First-principles data

Mn2Fe4Ni [R-3m, No. 166] / DFT (PBEsol) (remark: without LO-TO splitting) / highest-frequency Γ mode without LO–TO splitting 309 cm-1
Mg2CdZnO4 [P-4m2, No. 115], neutral Zn antisite on the Cd site (Zn(Cd)), supercell of 32 atoms / DFT-LDA / calculated largest energy gap near the Fermi level 1.422 eV / calculated highest occupied to lowest unoccupied eigenvalue gap 1.422 eV